DFT results

Crystal  System  Functional  Remark  Bulk-to-segregation-site energy difference for the solute, substitutional in bulk CoSi$_{2}$ as reference (negative = exothermic segregation) [eV]
Al substituting for Co at the coincidence interface of Si-terminated CoSi2(111) with N-terminated WC-type TaN(0001)  most compressed Co site, solute density 1/0.86 nm⁻², coincidence cell 7:12, twist 10.9°, ε(TaN) = -2.2%, -2.2%  r2SCAN meta-GGA  not checked against measurements; an idealized interface, with no sites tried inside the TaN; a lower structure may exist; the clean interface may be only metastable  -0.75
phosphorus substituting for silicon at the Σ3 (112)[1$\bar{1}$0] symmetric tilt grain boundary in fluorite CoSi$_{2}$  solute swapped for a Si atom 2.2 Å from the plane of the boundary, one per 1.04 nm² of boundary area  r2SCAN meta-GGA  not checked against measurements  0.04